rubidium lanthanum neodymium sulfide (Rb3La2NdS6) in C2/m by r2SCAN+rVV10 → Nd–S nearest-neighbor distance 2.87 angstrom, La–S nearest-neighbor distance 2.91 angstrom, Rb–S nearest-neighbor distance 3.34 angstrom
barium dysprosium cobalt oxide (BaDyCo4O7) in Cmc21 by r2SCAN+U shifted to the HSE06 gap → refractive index n along [100] at λ = 589 nm 2.22, n_b(589 nm) 2.24, n_c(589 nm) 2.28
La8RuPd2 in C2/m by r2SCAN meta-GGA → magnetic moment per atom 0.10 Bohr magnetons per atom
thallium calcium tin chloride (Tl2CaSnCl6) in R3 by r2SCAN+rVV10 → E_above_hull 49 meV atom⁻¹, cohesive energy per atom 3.49 eV per atom, calculated density 4.30 g/cc, DFT+SOC formation energy -1.623 eV per atom
ruthenium zinc boride (Ru2ZnB) in Cmcm by r2SCAN meta-GGA → stiffness coefficient c44 139 GPa, stiffness coefficient c55 103 GPa, stiffness coefficient c66 137 GPa
tungsten palladium boride (WPdB) in Cmcm by r2SCAN meta-GGA → CIELAB lightness L* 82, colour parameter a* -1, b* 4, metric chroma C*_ab 4
C14H14N2O2S2 in P-1 by r2SCAN+rVV10 shifted to the HSE06 gap → refractive index at 589 nm at 33° to the c axis 1.70, RI at 589 nm (vibration direction 44° from a) 1.88, RI at 589 nm (vibration direction 43° from b) 1.92
TaFeCo2 intermetallic in P4/mmm by r2SCAN meta-GGA → magnetic moment per atom 0.71 Bohr magnetons per atom
potassium radium hydride (K4RaH6) in Cmcm by r2SCAN meta-GGA → ⟨q_Bader⟩(K) 0.78 e, ⟨q_Bader⟩(Ra) 1.47 e, ⟨q_Bader⟩(H) -0.77 e
calcium zinc tin fluoride (Ca2ZnSnF8) in P2/m by r2SCAN meta-GGA → compression modulus 83 GPa
Ca2BN2Cl in Pnma by r2SCAN meta-GGA → Bader volume averaged over Ca sites 12.8 Å³, Bader volume averaged over B sites 3.5 Å³, Bader volume averaged over N sites 21.4 Å³, Bader volume averaged over Cl sites 29.7 Å³
Ca2ZnGe2O7 in P-421m by r2SCAN+SOC → valence-band spin splitting 0.00 meV, conduction-electron spin splitting 0.00 meV